crystal	system	method	remark	result
aluminum and tantalum co-doped HfO2, monoclinic P21/c polymorph, 6.25% and 6.25% of cation sites respectively	on a (001) polar-phase template at +2% epitaxial strain, in its own energetically favored orientation, one Hf28Al2Ta2O64 quasirandom configuration	r2SCAN+rVV10	not checked against measurements	theoretical energy gap (counting any defect levels) 4.12 eV
amorphous Ga-Zn oxide (Ga:Zn = 1:1)	O atom (bonded to 1 Ga and 3 Zn; 2.74 Å from the defect) at an O vacancy (charge +2; the missing O was bonded to 2 Ga and 2 Zn; nearest metals Ga at 1.8 Å, Ga at 2.4 Å, Zn at 2.5 Å, Zn at 2.8 Å and Zn at 2.8 Å)	HSE06 on r2SCAN geometries	such values missed their lab check; a learned potential made the glass; includes a lasting rearrangement of the glass	¹⁷O quadrupolar coupling constant C_Q 2.56 MHz